formula; system; functional; remark; energy above the monoclinic phase [meV per formula unit]
lanthanum and phosphorus co-doped HfO₂, antipolar orthorhombic phase (Pbca), at 9.38% and 9.38% of cation sites, respectively; fully relaxed Hf₂₆La₃P₃O₆₄ supercell, one special quasi-random structure; r²SCAN; not checked against measurements; 91.7